First-principles data

crystal; case; theory; remark; thermodynamic charge-state transition energy (-1/-3) measured from the valence band top of amorphous Si3N4 [eV]
near-interface Al_Si defect on a Si DB site (three N neighbors) in the SiO2/Si3N4 stack; 2.0 Å into the a-Si3N4 from interface 1; hybrid DFT (HSE06); "one site in one model; the glass itself may hold the carrier; this method missed its lab check"; 4.22